formula	symmetry	theory	result
CuS₂O₆F₂	P1̄, triclinic	HSE	maximum absolute local magnetic moment on Cu (atomic-sphere integration) 0.82 Bohr magnetons
CaRhF6	C2/m	HSE	maximum absolute local magnetic moment on Rh (atomic-sphere integration) 0.62 Bohr magnetons
Ba₂CaCuMo₂F₁₄	C2/c, monoclinic	HSE	maximum absolute local magnetic moment on Mo (atomic-sphere integration) 1.69 Bohr magnetons; maximum absolute local magnetic moment on Cu (atomic-sphere integration) 0.80 Bohr magnetons
SrBiMn₂O₆	I4mm, tetragonal	HSE	maximum absolute local magnetic moment on Mn (atomic-sphere integration) 3.11 Bohr magnetons